Simulation summary

r2SCAN with spin–orbit coupling run on γ-NiZrH₃, r²SCAN meta-GGA geometry, axes labelled b, c, a from longest to shortest finished: ballistic conductance per unit area across the (001) plane = 0.505 ×10¹⁵ S/m², ballistic conductance per unit area across the (100) plane = 0.563 ×10¹⁵ S/m², ballistic conductance per unit area across the (010) plane = 0.458 ×10¹⁵ S/m², ballistic conductance per unit area across the (110) plane = 0.565 ×10¹⁵ S/m², ballistic conductance per unit area across the (101) plane = 0.578 ×10¹⁵ S/m², ballistic conductance per unit area across the (011) plane = 0.491 ×10¹⁵ S/m²
RPBE run on a Si dangling bond (backed by two N and one O) near the interface of Si4O5N2 on Si(001), 1.9 Å into the amorphous Si4O5N2 from interface 1, total charge 0, reaction: Si• + H2O → Si-OH + H (remark: one path at one site in one model; an end point may not be fully relaxed; the path dips below its start; not checked against measurements) finished: ΔE_rxn = 0.12 eV
transition-state theory on r2SCAN+rVV10 run on amorphous HfO₂ surface bearing 6.7 OH groups per nm², reaction APTES → C9H22NO3Si* + H* (by N-H scission; APTES = (3-aminopropyl)triethoxysilane), A = 1.19 nm², P = 10 Pa (remark: this method missed its lab check on sticking probabilities; a by-product's leaving isn't counted; a higher saddle may lie on the way; an unconfirmed saddle; one patch of a glass that a learned potential made; the product can fall back, so it assumes a further step that takes 1 s; with estimated vibrations) finished: log10(r_net / s⁻¹) per site at 150 °C, competing reactions neglected = -11.7, log10(r_net / s⁻¹) per site at 250 °C, competing reactions neglected = -9.5, log10(r_net / s⁻¹) per site at 350 °C, competing reactions neglected = -9.2, log10(r_net / s⁻¹) per site at 450 °C, competing reactions neglected = -10.3
rev-vdW-DF2//r2SCAN+rVV10 run on Si0.5Ge0.5(100)-(2×1), with one H on each dimer atom, after adsorbing 6.5 O per nm², removal of one surface atom as GeO(g), 1.23 nm² cell (remark: not checked against measurements; a rebuilt layer, which a real surface needn't reach; an upper bound; one random arrangement of the alloy) finished: removal energy of the most easily removed site found, with surface species providing any ligands = 3.67 eV
HSE06-D3(BJ)//r2SCAN+rVV10 run on Ge(110), with one H on each top Ge atom, etch step (*Ge)(*GeH)2GeH + H2O(g) + H2O(g) → (*Ge)(*GeH)GeH(OH) + *GeH2 + H2O(g) (H2O breaking the Ge-Ge chain bond, with a second H2O as the proton's relay), 1.36 nm² cell (remark: not checked against measurements) finished: combined adsorption energy E_ads of both molecules in the pre-reaction complex (negative if favourable) = -0.49 eV, reaction energy ΔE_r (free reactants → free products) = 1.05 eV, reaction energy before product desorption (relative to isolated reactants) = 0.75 eV, desorption energy of the gas-phase product = 0.31 eV
scalar-relativistic r2SCAN run on an isolated pair of neutral Ti and Mo atoms, lowest electronic state found, spin-unrestricted finished: net number of unpaired electrons at 1.2 Å = 0.00, net number of unpaired electrons at 1.3 Å = 0.00, net number of unpaired electrons at 1.4 Å = 0.00, net number of unpaired electrons at 1.5 Å = 0.00, net number of unpaired electrons at 1.6 Å = 2
PBE0-D3(BJ)//ωB97X-D3(BJ) run on gas-phase protolysis Mo(CH2CHCH2)Cp(CO)2 + HI → MoCpI(CO)2 + CH3CHCH2 (remark: the same calculation in ωB97M-V missed its lab check on activation energies; DFT didn't confirm the whole path; part of the path wasn't followed, so the barrier may be higher) finished: enthalpy barrier at 298 K for the singlet channel relative to the free reactants = 40.5 kJ mol⁻¹
scalar-relativistic LDA run on isolated neutral B–C atom pair, CM-frame energies, classical scattering off the repulsive wall of the lowest electronic state found (remark: not checked against measurements) finished: diffusion cross-section Q⁽¹⁾ at E = 100 eV = 1.03 Å², diffusion cross-section Q⁽¹⁾ at E = 300 eV = 0.443 Å², diffusion cross-section Q⁽¹⁾ at E = 1000 eV = 0.155 Å², diffusion cross-section Q⁽¹⁾ at E = 3000 eV = 0.0467 Å²
scalar-relativistic r2SCAN run on an isolated pair of neutral Cu and Rh atoms, lowest electronic state found, the interaction energy over the bare nuclei's repulsion (remark: not checked against measurements) finished: screening function at r = 1.3 Å = 0.00199, screening function at r = 1.4 Å = 0.00128, screening function at r = 1.5 Å = 0.000793, screening function at r = 1.6 Å = 0.000460, screening function at r = 1.8 Å = 3.2e-05, screening function at r = 2 Å = -0.000175
r2SCAN+rVV10 run on α-arsenic triselenide, Cl_Se defect, site 4e (2 × As, mean bond length 2.41 Å) finished: shortest Cl–As separation, defect charge +1 = 2.25 angstrom, off-center distance of the Cl dopant, charge state +1 = 0.18 angstrom, shortest Cl–As separation, defect charge 0 = 2.25 angstrom, off-center distance of the Cl dopant, charge state 0 = 0.31 angstrom, shortest Cl–As separation, defect charge -1 = 2.24 angstrom, off-center distance of the Cl dopant, charge state -1 = 0.35 angstrom
DFT (r2SCAN) run on polar Pca2₁ HfO₂ containing Gd on 6.25% of cation sites together with compensating O-site vacancies on 1.56% of O sites, (111) thin film under +1% epitaxial strain, equal biaxial, one Hf₃₀Gd₂O₆₃ SQS supercell, single-domain, Cartesian 1 along the longest lattice vector of the polar cell, 3 along +P with fluorite as the zero of polarization (remark: not checked against measurements) finished: elastic modulus C11 = 320 GPa, elastic modulus C22 = 381 GPa, elastic modulus C33 = 380 GPa, elastic modulus C23 = 119 GPa, elastic modulus C13 = 89 GPa, elastic modulus C12 = 120 GPa
DD-r2SCAN run on α-alumina in R-3c, No. 167, Hf_Al defect, spin state with total moment 0 μB for defect charge +1 and 1 μB for defect charge 0 (remark: such barriers missed their lab check, and real ones can be far lower) finished: Marcus barrier for electron capture in charge state +1 = 0.30 eV
r2SCAN+rVV10 run on clean CoSi₂(111) with the surface stacking sequence Si/Co/Si, C atom (bonded to O and S, and to Co of the surface) of intact adsorbed COS, adsorbed at a surface density of 0.91 × 10¹⁴ per cm² (remark: at best metastable, as a reacted form is lower) finished: internuclear distance of the carbon-oxygen bond = 1.31 angstrom, internuclear distance of the carbon-sulfur bond = 1.73 angstrom, C–Co bond length to the surface = 1.86 angstrom, vertical distance above the highest heavy atom of the adsorbate-free surface = 1.2 angstrom
r2SCAN+rVV10 run on substitutional W on the Hf site in freestanding 1T-HfSe₂ monolayer (remark: such values missed their lab check) finished: (0/-) CTL above the VBM = 0.46 eV, (0/-) CTL below the CBM = 0.50 eV, ε(0/-1) vs. vacuum = -5.44 eV
r2SCAN + harmonic transition-state theory run on titanium carbide in Fm-3m, No. 225, B interstitial migration, p(B₂H₆) = p(H₂) = 1 bar, assuming a dilute solution and no compound formation (remark: not checked against measurements) finished: common logarithm of the permeability coefficient in atoms per metre per second at 100 °C = -15.5, common logarithm of the permeability coefficient in atoms per metre per second at 400 °C = 3.7, common logarithm of the permeability coefficient in atoms per metre per second at 800 °C = 12.7
r2SCAN on r2SCAN+rVV10 geometries run on Cl/Si(100)-(2×1) (1 ML, one Cl per dimer atom), C atom (in C6H10; bonded to 2 C, and to Si of the surface) of reacted 3-hexyne (turned into C6H10Cl (with Cl from the slab, on Si)), adsorbed at a surface density of 0.85 × 10¹⁴ per cm² (remark: other products may be lower) finished: Bader effective charge of carbon in the ground state = -0.49 e, QTAIM charge of C in the presence of the core hole, including the hole's charge = -1.46 e, screening electrons gained by the adsorbate with the core hole (Bader count, which overstates charge transfer) = 0.46
HSE06 (partly with r2SCAN force constants) + T-matrix and Boltzmann transport run on β-silicon nitride, Zr_Si defect, uncharged defects, mean over crystal directions (remark: the same calculation in r2SCAN missed its lab check; may not be converged in the phonon mesh; this method makes the pure crystal's conductivity far too high) finished: κ_L at 300 K with 1 × 10¹⁷ defects/cm³ = 203 W/m·K, lattice thermal conductivity κ_L (300 K, 1e18 defects/cm³) = 194 W/m·K, lattice heat conductivity for 1 × 10¹⁹ defects per cubic centimeter at 300 K = 147 W/m·K, κ_ph (T = 300 K, N_def = 1 × 10²⁰ cm⁻³) = 67.8 W/m·K
r2SCAN + Landauer transport run on C substituting for Si at the (101) twin boundary in C54 TiSi2, 2.49 solute atoms per nm², with a the shortest axis and c the longest (remark: this method missed its lab check on pure metals' clean boundaries; may not be converged) finished: solute contribution to the specific grain boundary resistance = 0.29 fΩ m², area-specific resistance = 1.27 fΩ m², average electron reflection coefficient = 45.0 %, G/A (Landauer) = 0.3539 ×10¹⁵ S/m²
rev-vdW-DF2 run on the reaction acac* + NH3* → Hacac* + NH2* on Rh(111), Hacac: acetylacetone (enol), acac: acetylacetonate (remark: this method missed its lab check) finished: activation energy relative to the separately adsorbed reactants = 0.91 eV
RPBE run on F_i at the Al₃Sc(111)/Ti(0001) CSL interface, 1 solute per 0.87 nm², 1:4 surface unit cell match, twist angle 0°, Ti strain -1.6% and -1.6% (remark: not checked against measurements; an idealized interface, with no sites tried inside the Ti) finished: energy of the solute at its most stable segregation site minus that at an interstitial site in bulk Al₃Sc = -1.16 eV
B3LYP-D4/C-PCM run on the first intermediate in the aqueous cleavage of the Si-N bond of Si(NH2)3-NHSi(NH2)3 (a cluster model of silicon nitride) by acid hydrolysis with H3O⁺, 3 further explicit waters, etchant at 1 mol/L, associative path; at this point: adduct finished: distance between the central Si and the leaving N = 1.746 angstrom, new Si–O bond length = 1.890 angstrom, angle between the newly formed bond and the leaving-group bond = 93 degrees
r2SCAN-D4//ωB97X-D3(BJ) run on dissociative ionization of gaseous TaCl₅(C₂H₄) to TaCl₅⁺ + C₂H₄ + 2e⁻ by electron impact (remark: not checked against measurements) finished: thermodynamic threshold energy at 0 K = 10.34 eV
rev-vdW-DF2 run on migration of the N atom deeper into TaSi₂ at its Si-terminated (10-12) surface, 1.0 × 10¹⁴ N atoms/cm², from the preferred adsorption site to the preferred site up to 2.15 Å below the surface (remark: not checked against measurements) finished: ZPE-uncorrected overall barrier = 2.20 eV, zero-point energy (ZPE) contribution to the activation barrier = -0.03 eV, frequency factor at 300 °C = 8.4e+12 s⁻¹
PBE0-D3(BJ)//ωB97X-D3(BJ) run on the gas-phase dissociative ionization e⁻ + TaCl4(NC4H8) → TaCl3(NC4H8) + Cl⁺ + 2 e⁻, ligand: pyrrolidino (remark: not checked against measurements) finished: thermodynamic threshold energy at 0 K = 16.87 eV
scalar-relativistic r2SCAN run on isolated neutral B–Se atom pair, selenium projectile, boron target at rest, energies in the laboratory system, classical scattering by the repulsive branch of the lowest state identified (remark: not checked against measurements) finished: S_n(E = 831 eV) = 393 eV Å², S_n(E = 2492 eV) = 626 eV Å², S_n(E = 8305 eV) = 938 eV Å², S_n(E = 24916 eV) = 1130 eV Å²
transition-state theory on rev-vdW-DF2//r2SCAN+rVV10 run on Mo(110) (clean surface), Mo(CO)6 adsorbed on a full inhibitor layer of HCOOH (bound by HCOOH → CHO2* + ½ H2; 7.2 per nm²), less one molecule per cell,, A = 1.54 nm², P = 10 Pa (remark: not checked against measurements; with estimated vibrations) finished: lg θ_eq for molecular adsorption at 250 °C, with no reactions considered = -8.3
RPBE + Boltzmann transport with electron-phonon scattering run on gamma''-Ni₃Nb in I4/mmm, No. 139 (remark: the same calculation in r2SCAN missed its lab check on Hall coefficients for a constant mean free path) finished: weak-field ordinary Hall coefficient at 295 K with the magnetic field along the a axis = 1.74 ×10⁻¹⁰ m³/C, low-field ordinary Hall coeff. (295 K, B ∥ c, n-type negative) = 2.30 ×10⁻¹⁰ m³/C, 295 K ordinary Hall coeff. (low field, avg. over directions, − for electrons, + for holes) = 1.93 ×10⁻¹⁰ m³/C, lattice-scattering-limited Hall mobility at 295 K based on averages over directions = 16 cm² V⁻¹ s⁻¹
r2SCAN+rVV10 run on bilayer of MoSSe (S-Mo-Se from the bottom) on MoSe2 with its upper layer shifted 5/12 of the cell's long diagonal from AbA AbA stacking, sites lettered from the bottom, anions in capitals, strained to a common lattice, AbA BcB is at 1/3 (remark: not checked against measurements) finished: energy difference ΔE with respect to the AbA BcB stacking order = 9.88 meV per unit cell, vdW gap d_vdW (atomic plane to atomic plane) = 3.208 angstrom, electrostatic potential difference (vacuum above minus vacuum below) = 605.2 mV
ωB97M-V without VV10//ωB97X-D3(BJ) run on gaseous TiCl3(NMe2), name: trichloro(dimethylamido)titanium (remark: not checked against measurements) finished: isotropic static electronic polarizability = 17.2 Å³
PBEsol ΔSCF on r2SCAN+rVV10 geometries run on gaseous tert-butanol (tBuOH), C atom (bonded to 3 H and C; one of 3 alike), molecule in isolation finished: vacuum-referenced C 1s core-level binding energy calibrated against one experimental peak = 290.55 eV, C 1s core-level shift with respect to C bound to 4 H atoms in gaseous CH₄ = -0.29 eV
PBE0-D3(BJ)//ωB97X-D3(BJ) run on the gas-phase dissociative electron attachment e⁻ + B(GeH3)Cl2 → B(GeH3)Cl + Cl⁻ (remark: not checked against measurements) finished: thermodynamic threshold energy at 0 K = 1.51 eV
ωB97M-V/SMD//B3LYP-D4 run on the aqueous cleavage of the Si-H bond of SiH(SiH3)2-H (a cluster model of silicon) by F⁻, 4 further explicit waters, etchant at 1 mol/L, associative path (remark: this method missed its lab check; the change with temperature is unreliable) finished: Δ‡G at 80 °C (greatest increase from the reactants or any preceding local minimum) = 121.8 kJ mol⁻¹, decadic logarithm of the Eyring–Polanyi rate per bond in s⁻¹ at 80 °C with etchant at 1 mol dm⁻³ = -5.2